Calculated properties

HISS gives missing N atom near the interface of an Al2O3 film on Al0.25Ga0.75N(0001) (Al0.25Ga0.75N side of interface 1, 1.5 Å in, Ga face (0001) against Al2O3, bonded to 1 Al + 3 Ga) (remark: one site in one model; a metastable level in HSE06; the same calculation in HSE06 missed its lab check) a 0/-1 CTL relative to the Al0.25Ga0.75N VBM of 3.88 eV.
HSE06 gives H interstitial near Si3N4 on both polar faces of Al0.25Ga0.75N (1.7 Å into the amorphous Si3N4 from interface 1, the metal face, (0001), of Al0.25Ga0.75N against Si3N4, bonded to 1 N at charge +1, bonded to 1 Ga at charge -1) (remark: one site in one model; a metastable level; the H stays a proton, with its electrons on the stack's own atoms; this method missed its lab check) a 0/-1 CTL relative to the Al0.25Ga0.75N VBM of 2.72 eV, a thermodynamic transition level (0/-1), energy below the conduction band edge of Al0.25Ga0.75N of 1.00 eV, a defect level (0/-1) above E_V of a-Si3N4 of 2.06 eV and a depth of the (0/-1) defect level below the conduction band edge of amorphous Si3N4 of 2.39 eV.